First-principles data

Formula & Space group & Method & Result \\
\hline
monoclinic CaVP2O7 & No. 14 & r²SCAN+U & electron density of states mass 0.52 m_e; effective density of conduction states at 300 K 9.5e+18 per cm³; distance to the next conduction band of its spin 0.39 eV; hole density of states mass 28 m_e; effective density of valence states at 300 K 3.7e+21 per cm³; distance to the next valence band of its spin 0.00 eV \\
monoclinic AuIrSe4 & No. 10 & DFT-r2SCAN & electron density of states mass 1.3 m_e; effective density of conduction states at 300 K 3.5e+19 per cm³; distance to the next conduction band 0.85 eV; hole mass 0.66 m_e; hole density of states mass 1.1 m_e; effective density of valence states at 300 K 2.9e+19 per cm³ \\
monoclinic Mn6O7F5 & No. 8 & r²SCAN+U & electron density of states mass 8.5 m_e; effective density of conduction states at 300 K 6.2e+20 per cm³; distance to the next conduction band of its spin 0.05 eV; hole mass 12 m_e; hole density of states mass 11 m_e; effective density of valence states at 300 K 8.6e+20 per cm³ \\
triclinic CsAg2MoBr8 & No. 2 & r²SCAN+U+rVV10 & electron density of states mass 2.7 m_e; effective density of conduction states at 300 K 1.1e+20 per cm³; distance to the next conduction band of its spin 2.81 eV; distance to the conduction bottom of the other spin 0.01 eV; hole mass 2.8 m_e; hole density of states mass 3.5 m_e \\
BaNbF6 & R-3m & DFT-r2SCAN & electron density of states mass 18 m_e; effective density of conduction states at 300 K 1.9e+21 per cm³; distance to the next conduction band of its spin 0.00 eV; distance to the conduction bottom of the other spin 0.46 eV; hole mass 22 m_e; hole density of states mass 16 m_e \\
AgCrF4 & Pmna & r²SCAN+U & electron density of states mass 4.5 m_e; effective density of conduction states at 300 K 2.4e+20 per cm³; distance to the next conduction band of its spin 0.13 eV; hole mass 8.0 m_e; hole density of states mass 8.7 m_e; effective density of valence states at 300 K 6.4e+20 per cm³ \\
orthorhombic LaMnInSe3 & No. 63 & r²SCAN+rVV10 & electron density of states mass 6.5 m_e; effective density of conduction states at 300 K 4.1e+20 per cm³; distance to the next conduction band of its spin 0.00 eV; hole mass 0.89 m_e; hole density of states mass 1.7 m_e; effective density of valence states at 300 K 5.6e+19 per cm³ \\
triclinic BaIn2CrF8 & No. 2 & r²SCAN+U & electron density of states mass 0.72 m_e; effective density of conduction states at 300 K 1.5e+19 per cm³; distance to the next conduction band of its spin 0.86 eV; distance to the conduction bottom of the other spin 0.03 eV; hole mass 16 m_e; hole density of states mass 7.7 m_e \\
trigonal Sr3MgSi2O8 (tristrontium magnesium disilicate) & No. 164 & DFT-r2SCAN & electron density of states mass 0.43 m_e; effective density of conduction states at 300 K 7e+18 per cm³; distance to the next conduction band 0.85 eV; hole mass 4.0 m_e; hole density of states mass 12 m_e; effective density of valence states at 300 K 1.1e+21 per cm³ \\
PuHCl3 & P-1 & r²SCAN+rVV10 & electron density of states mass 9.0 m_e; effective density of conduction states at 300 K 6.8e+20 per cm³; distance to the next conduction band of its spin 0.01 eV; distance to the conduction bottom of the other spin 1.63 eV; hole mass 50 m_e; hole density of states mass 9.0 m_e \\
monoclinic CaV2(PO4)3 & No. 5 & r²SCAN+U & electron density of states mass 10 m_e; effective density of conduction states at 300 K 8e+20 per cm³; distance to the next conduction band of its spin 0.00 eV; hole density of states mass 15 m_e; effective density of valence states at 300 K 1.5e+21 per cm³; distance to the next valence band of its spin 0.00 eV \\
Co3Fe(PO4)4 & Pm & r²SCAN+U & electron density of states mass 10 m_e; effective density of conduction states at 300 K 8.3e+20 per cm³; distance to the next conduction band of its spin 0.05 eV; distance to the conduction bottom of the other spin 0.05 eV; hole mass 6.7 m_e; hole density of states mass 8.8 m_e \\